We ran r2SCAN on ordered Hf0.25Zr0.75Au2 in Immm and found that its cell volume per atom is 18.6 Å^3/atom.
We ran PET-OMat-S (machine-learned potential) on ordered Ta0.75Nb0.25W1.5Mo0.5 in Immm and found that its cell volume per atom is 16.7 Å^3/atom.